When Al3PAs2 (P3m1) (+2.4% (0001) biaxial strain, out-of-plane dimension fixed) is calculated with DFT (r2SCAN), the elastic strain energy is 15.20 meV/atom and the average in-plane stress (tensile positive) is 4.381 GPa.
When Sc6Al2CN (Fm-3m) (-2.4% axial strain in the [111] direction) is calculated with r2SCAN+rVV10, the cell volume per atom is 17.4 Å³ per atom.
When BaTlS6I (P-6m2) is calculated with HISS+SOC (remark: doubtful), the D(E) averaged from about 0.2 eV below to about 0.2 eV above E_F is 0.261 states/eV per atom.
We ran DFT (r2SCAN) on ordered HfSnTe2.5S1.5 (P1) (remark: doubtful: the gap is so narrow that the bands may be crossed or inverted) and found that its theoretical bandgap is 0.06 eV.
We ran DFT (PBEsol) on Zr3GeO8 (I-42m) (+1.5% shear strain between [001] and [110]) and found that its static dielectric constant ε_0 is 24.4.
When Mg2Hf2Ti (I4/mmm) is calculated with hybrid DFT (HSE06), the cell volume per atom is 21.5 Å³ per atom.
When Hf3VN (Pm-3m) (using the Hf3TiN cell parameters) is calculated with hybrid DFT (HSE06), the D(E) averaged from about 0.2 eV below to about 0.2 eV above E_F is 0.456 states/eV per atom, the electron spin polarization in an energy window around E_F is 0.97 % and the maximum atom-resolved spin moment is 2.404 μ_B.
We ran TPSS on NbVW (P-3m1) and found that its D(E) averaged from about 0.4 eV below to about 0.4 eV above E_F is 1.109 states/eV per atom.
When Y3PdAg2 (P4/mmm) is calculated with r2SCAN+D3(BJ)-ATM, the ΔE_f is -0.53 eV atom⁻¹.
When ordered GeS0.2Se0.6Te0.2 (R3m) is calculated with PET-OMAD-S (machine-learned potential), the cell volume per atom is 22.3 Å³ per atom.
When ordered TlOCl0.5I0.5 (Pmm2) (under biaxial strain of +2.4% in the (001) plane) is calculated with r2SCAN+D3(BJ) (remark: doubtful: the gap is so narrow that the bands may be crossed or inverted), the theoretical bandgap is 0.13 eV.
We ran DFT (r2SCAN) on ZnCd2 (Fm-3m) (using the ZnSn2 cell parameters) and found that its orientationally averaged unscreened plasma frequency is 7.882 eV and its mean ρ_0 × λ over crystal directions is 10.14 10⁻¹⁶ Ω m².